Computed values

When gaseous RhH(C2H4)(acac)(OH) (acac: acetylacetonate) is calculated with ωB97X-D3(BJ) (remark: a species has a lower, rearranged form), the molecular dipole moment is 3.86 D.
When an O dangling bond (backed by two Al) near the interface of amorphous Al2O3 on monolayer MoS2 (0.9 Å into the amorphous Al2O3 from interface 2) is calculated with HISS (remark: one site in one model; shallow levels aren't counted; a metastable neutral radical may be missing), the charge state of lowest formation energy for EF from Ev to Ec of monolayer MoS2 is -1 e.
When YMgAl (P-62m) (relaxed using the r2SCAN functional) is calculated with PBEsol + Boltzmann transport with a constant mean free path (remark: the same calculation in r2SCAN missed its lab check; the mean Hall coefficient's sign depends on the scattering that is assumed; so anisotropic that a polycrystal's value can lie far from the mean), the ordinary Hall coefficient R0 at 295 K in a weak field parallel to a (negative for electron-like carriers) is -38.5 ×10⁻¹⁰ m³/C, the low-field ordinary Hall coefficient RH at 295 K for B ∥ c is -18.1 ×10⁻¹⁰ m³/C and the ordinary Hall coefficient R0 in the weak-field limit at 295 K, averaged over directions (negative for electron-like carriers) is -31.7 ×10⁻¹⁰ m³/C.
We ran r2SCAN+rVV10 on AlN (wurtzite) ((0001) layer biaxially strained by -3%) (remark: not checked against measurements) and found that its open-circuit longitudinal sound velocity along the c axis is 11.93 km/s.
We ran DD-r2SCAN on P replacing C paired with a Si-site vacancy in 4H-carborundum (h site of Si, k site of C, net magnetization 0 μB in the -1 charge state and 1 μB in the -2 charge state, -2 charge state in a metastable structure) (remark: the same atoms are lower as another defect; a lower electronic state was found; such values missed their lab check) and found that its vertical optical emission energy, conduction band to defect, charge -1 before capture is 0.29 eV, its vertical defect-to-conduction-band transition energy, initial charge -2 is 1.36 eV, its vertical emission energy for radiative capture of a hole by the defect in charge state -2 is 2.15 eV and its vertical optical ionization energy, hole to the valence band, initial charge state -1 is 3.21 eV.
We ran r2SCAN meta-GGA on an O atom (bonded to 1 In and 2 Ga; 3.37 Å from the defect) at an O vacancy (charge +2; the missing O was bonded to 1 In, 1 Ga and 2 Zn; nearest metals Zn at 1.9 Å, In at 2.4 Å, Zn at 2.8 Å, Ga at 2.8 Å and Ga at 3.6 Å) in a-In–Ga–Zn–O with cation ratio In:Ga:Zn = 2:1:1 (remark: not checked against measurements; a learned potential made the glass; includes a lasting rearrangement of the glass; without the cell's charged background, about 0.2 eV higher per unit of positive charge; with the core hole its sign may differ) and found that its initial-state ΔBE(O 1s) vs. the O mean in the defect-free film is 0.57 eV and its initial-state O 1s core-level binding energy shift relative to the same atom in the defect-free structure is -0.06 eV.
When columnar-ordered B-substituted wurtzite AlN (B on 25% of cation sites, filled columns parallel to the c axis) (no external stress, supercell composition Al36B12N48) is calculated with DFT-LDA (remark: the same calculation in r2SCAN+rVV10 missed its lab check), the basal-plane high-frequency permittivity ε∞,11, 3 ∥ c is 4.65 and the electronic dielectric constant along [0001] is 4.83.
When F replacing S in molybdenite (moly disulfide) (P63/mmc) (2H polytype, at the measured lattice, charge +1, atom: S with 3 Mo at 2.38 to 2.41 Å, 4.2 Å from the defect) is calculated with r2SCAN meta-GGA, the QTAIM atomic charge of S in the ground state is -0.60 e and the defect-induced change in the Bader charge on sulfur is 0.03 e.
When the clean Mo(110) surface after uptake of 14.3 S atoms/nm² (0.84 nm² surface cell) is calculated with RPBE//r2SCAN+rVV10 (remark: a rebuilt layer, which a real surface needn't reach; r2SCAN+rVV10 missed its lab check on level shifts), the work function is 5.25 eV and the Φ(modified) − Φ(unmodified) is 0.87 eV.
When the etch step (*O)3Si(CH3) + H2O(g) → (*O)3Si(OH) + CH4(g) (H2O replacing CH3) on SiO2 (amorphous, Si-CH3 coverage 4.1 nm⁻²) (Si site, reactant r(Si-O) = 1.61, 1.64, 1.66 Å and r(Si-C) = 1.84 Å, rupture of the 1.84 Å bond, A_cell = 1.45 nm²) is calculated with transition-state theory on HSE06-D3(BJ)//r2SCAN+rVV10 with a CCSD(T) cluster correction (remark: r2SCAN+rVV10 missed its lab check on barriers; may include the release of crowding strain; one patch of a glass that a learned potential made; one site of one small amorphous model), the log₁₀[r(1 Torr, 25 °C)/s⁻¹] for reaction from the gas phase (r per free site) is -32.2, the log₁₀[r(1 Torr, 250 °C)/s⁻¹] for reaction from the gas phase (r per free site) is -17.5, the log₁₀[r(1 Torr, 600 °C)/s⁻¹] for reaction from the gas phase (r per free site) is -9.6, the decadic logarithm of the barrier-crossing rate constant in s⁻¹ from the adsorbed state at 25 °C is -28.1, the decadic logarithm of the barrier-crossing rate constant in s⁻¹ from the adsorbed state at 250 °C is -11.3 and the decadic logarithm of the barrier-crossing rate constant in s⁻¹ from the adsorbed state at 600 °C is -2.4.
When isopropoxodimethylaluminium adsorbed on a full inhibitor layer of acetic acid (bound by AcOH → C2H3O2* + ½ H2; 6.7 per nm²) on bare (111) face of copper (1.48 nm² supercell) is calculated with optB88-vdW//r2SCAN+rVV10 (remark: not checked against measurements; the inhibitors move aside, over an unknown barrier), the molecular adsorption energy (negative if bound) is -0.66 eV.
When the reaction SiMe2(tBu)(NMe2) → SiMe2(tBu)* + NMe2* (with further changes of bonds; SiMe2(tBu)(NMe2) = (tert-butyl)(dimethylamino)dimethylsilane) on a-HfO2 with a surface OH coverage of 6.7 per nm² (10 Pa gas pressure, 1.19 nm² cell) is calculated with transition-state theory on ωB97M-V//r2SCAN+rVV10 (remark: r2SCAN+rVV10 missed its lab check on sticking probabilities; a lower path may exist; one patch of a glass that a learned potential made; with estimated vibrations), the common logarithm of the forward reaction rate coefficient (per second, from the adsorbed state) at 250 °C is -9.9.
We ran r2SCAN+rVV10 on the reaction HfCp(NMe2)3 → C11H22HfN3* + H* (by C-H scission; HfCp(NMe2)3 = (cyclopentadienyl)tris(dimethylamido)hafnium) at a full inhibitor layer of methanesulfonic acid (bound by MeSO3H → CH3SO3* + ½ H2; 5.7 per nm²), less one molecule per cell, on bare Ru(0001) (1.57 nm² cell) (remark: not checked against measurements; a product has no bond to the surface, and might desorb; the inhibitors move aside, over an unknown barrier) and found that its reaction energy to the adsorbed products, relative to the separated reactants is -0.66 eV.
We ran r2SCAN meta-GGA on interstitial H near the Al2O3/GaN(0001) interface (1.3 Å from interface 1 on the GaN side, Ga-polar GaN(0001)/Al2O3, bound to 1 N in the +1 charge state and 1 Ga in the -1 state) (remark: one site in one model; one charge is only metastable; the H stays a proton, with its electrons on the stack's own atoms; the same calculation in HSE06 missed its lab check) and found that its thermodynamic charge transition level ε(+1/0) referenced to the GaN valence band maximum is 2.38 eV.
We ran RPBE on the vacancy left by removing one Lu atom from the Lu-terminated (010) surface of CrB-type LuSi (most stable bulk-truncated termination) (remark: not checked against measurements; uses lower magnetic states in which it wasn't relaxed; this ideal face wouldn't be stable in equilibrium) and found that its effective formation energy E_f,eff at T = 300 °C, referenced to the stoichiometric bulk is 0.33 eV.
When a self-supporting film (orientation (0001), thickness 0.72 nm) of tantalum(III) nitride (TaN) (P-6m2) (5 atomic layers, Ta-terminated on both sides, ordered O adlayer of 6.7 atoms/nm² on the top surface) is calculated with RPBE on rescaled r2SCAN geometries (remark: a slightly lower magnetic state may exist), the Fermi-level DOS normalized per conductor atom is 0.574 states/(eV atom).
When an S atom (in CH3O3S; bonded to 3 O and C) of reacted MeSO3H (split into CH3O3S (on Al) and H (on O)) on amorphous Al2O3 surface at a coverage of 7.2 OH per nm² (coverage = 0.90/nm2) is calculated with r2SCAN ΔSCF on r2SCAN+rVV10 geometries (remark: its lab check passed, but had no case like this; one small patch, and a learned potential made the glass; the surface is metastable, as it has a lower form; other products may be lower), the S 2p3/2 XPS peak position on a binding-energy scale zeroed at the adsorbate-free surface's vacuum level and calibrated with one measured line is 173.98 eV.
When dissociative ionization of gas-phase Sb(CF3)Cl2 by electron impact to give Sb(CF3)Cl⁺ + Cl + 2e⁻ is calculated with PBE0-D3(BJ)//ωB97X-D3(BJ) (remark: not checked against measurements), the thermochemical reaction threshold ΔE(0 K) is 12.06 eV.
We ran PBEsol on rescaled r2SCAN geometries on a self-supporting film (orientation (001), thickness 3.05 nm) of titanium monoaluminide (TiAl) (P4/mmm) (15 atomic monolayers, Al termination top and bottom, 4-atom cell indexing) (remark: this method missed its lab check on elements' work functions) and found that its work function is 4.17 eV.
We ran harmonic transition-state theory on optB88-vdW//rev-vdW-DF2 on the reaction CH3N(CH)CH3* → CH3N(C)CH3* + H* on Al/Ni-terminated NiAl(110) (remark: the same calculation in rev-vdW-DF2 missed its lab check on barriers) and found that its log10 of the forward rate coefficient in s⁻¹ at 200 °C is 5.8, its log10 of the forward rate coefficient in s⁻¹ at 300 °C is 7.4, its log10 of the forward rate coefficient in s⁻¹ at 400 °C is 8.5 and its log10 of the reverse rate coefficient in s⁻¹ per surface site at 300 °C, for unit coverages of the reacting species is 5.5.
When a shorted FeCAP made of (001)-oriented Pca21 Hf0.5Zr0.5O2 and W(110) electrodes (8 cation planes thick, ordered alloy, bcc W strained to fit the film, abrupt single-domain model, polarization counted from cubic fluorite, with Nb in place of all the outermost cations and 1/2 O added for each outermost cation at its top interface, at the top electrode) is calculated with r2SCAN+rVV10 (remark: this method missed its lab check; includes any change in the interface's bonding), the ferroelectric modulation of the electron barrier height (polarisation away from minus towards the electrode) is 0.20 eV, the electron barrier change ΔΦn upon switching, scaled to the thick-film limit (polarization away from the electrode minus toward it) is 0.19 eV and the effective screening length λ_eff is 0.015 angstrom.
We ran HSE06 band edges on the r2SCAN+rVV10 line-up on a shorted FeCAP made of (001)-oriented Pca21 ZrO2 and (0001)-oriented, nitrogen-terminated MoN electrodes (8 cation monolayers, single-domain state, abrupt contacts to NiAs-type MoN strained onto the film, P defined relative to centrosymmetric cubic fluorite) (remark: this method missed its lab check; the electrode is strained by up to 7.6%; an electrode reconstructed) and found that its n-type Schottky barrier with polarisation pointing away from the interface is 2.09 eV, its n-type SBH (polarization into the interface) is 3.59 eV, its hole SBH at the interface on the tail side of the polarization vector is 3.47 eV and its depth of the valence-band maximum below the electrode Fermi level (P toward the interface) is 1.97 eV.
We ran r2SCAN meta-GGA on a self-supporting film (orientation (100), thickness 0.45 nm) of rhodium aluminide (RhAl) (Pm-3m) (3-layer slab, Al-terminated on both sides) (remark: not checked against measurements; the relaxation wasn't fully converged; magnetic here, unlike the bulk, perhaps spuriously) and found that its per-atom excess energy E_exc vs. bulk (0 K, extra atoms vs. Al metal) is 0.592 eV per atom and its 0 K surface excess energy per nominal area with a metallic Al reservoir for off-stoichiometric atoms is 1.60 J m⁻².
We ran r2SCAN + transition-state theory with r2SCAN vibrations on Si_Y–V_Y defect complex in yttrium monosilicide (YSi) (Cmcm) (remark: this method missed its lab check on diffusion in compounds; a lower path may exist) and found that its base-10 logarithm of the c-axis defect diffusivity in cm²/s at 300 °C is -16.2.
When the dissociation of adsorbed CHCCHC into adsorbed CCHCC and H on the Al/Ir-terminated IrAl(110) surface is calculated with RPBE//rev-vdW-DF2 (remark: a much lower path may exist), the activation barrier relative to the adsorbed reactant is 1.17 eV.
We ran ωB97M-V without VV10//ωB97X-D3(BJ) on gaseous Ge(OMe)4 (name: tetramethoxygermane) (remark: not checked against measurements) and found that its α_iso (static, electronic) is 14.0 Å³.
We ran ωB97M-V/SMD//B3LYP-D4 with 12 explicit outer waters plus a DLPNO-CCSD(T) correction found without them on the aqueous equilibrium [MoO2(O2)(H2O)2] ⇌ [MoO2(O2)(OH)]⁻ + H2O + H⁺ (ligand, in any protonation state: peroxide) (remark: the same calculation in ωB97M-V/SMD missed its lab check; the method's mean absolute error on like measurements is 1.9 log units) and found that its −log₁₀ Ka (T = 25 °C) is 3.5.
When the reaction Si-N + H2S → Si-SH + H-N of one molecule with one Si-N bond in a-Si3N4 (lowest-lying among such bonds considered) is calculated with r2SCAN+rVV10 (remark: this method missed its lab check on reaction energies; a learned potential made the glass; the attacked bond doesn't fully break), the overall reaction energy from the free gas molecule and guest-free glass to the product (negative if downhill) is 0.36 eV.
We ran optB88-vdW//rev-vdW-DF2 on the reaction chain-C6* → CCCCC* + C* on Si-terminated tetragonal MoSi2(112) (chain-C6: a chain of bare carbon atoms) (remark: the same calculation in rev-vdW-DF2 missed its lab check; the surface itself rearranges; only an estimate, as no saddle converged) and found that its activation barrier relative to the adsorbed reactant is 1.82 eV.
We ran DFT (PBEsol) on polar orthorhombic (Pca21) Hf0.5Zr0.5O2 with Si on 6.25% of the cation sites ((111) layer under equibiaxial strain of -1%, one Hf15Zr15Si2O64 special quasi-random cell, domain-wall-free switching with interchange of spacer and polar sublayers) (remark: not checked against measurements; another path to the same state is lower) and found that its polarization reversal barrier is 38.4 meV per formula unit.
We ran HSE06 ΔSCF on r2SCAN+rVV10 geometries on an F atom (in C5HF6O2; bonded to C; one of 6 alike) of reacted hexafluoroacetylacetone (enol) (split into C5HF6O2 (on Ti) and H (on O)) on bare anatase TiO2(101) (coverage 0.86 per nm²) (remark: not checked against measurements; other products may be lower) and found that its F 1s core-electron binding energy (CEBE) shift referenced to an isolated Hhfac molecule (F attached to C, 1.35 Å from the adjacent heavy atom) is -1.00 eV.
We ran RPBE//r2SCAN+rVV10 on an inhibitor layer of pivalic acid (bound by tBuCOOH → C5H9O2* + ½ H2) on clean TiN (100) facet (1.78 nm² supercell) (remark: r2SCAN+rVV10 missed its lab check on layers' densities and losses; its electronic state is in doubt) and found that its differential reaction energy per molecule between coverages of 0 and 0.6 nm⁻² is -1.48 eV, its differential reaction energy per molecule between coverages of 0.6 and 1.1 nm⁻² is -1.40 eV, its differential reaction energy per molecule between coverages of 1.1 and 1.7 nm⁻² is -1.16 eV, its differential reaction energy per molecule between coverages of 1.7 and 2.2 nm⁻² is -1.42 eV, its differential reaction energy per molecule between coverages of 2.2 and 2.8 nm⁻² is -1.23 eV and its differential reaction energy per molecule between coverages of 2.8 and 3.4 nm⁻² is 0.70 eV.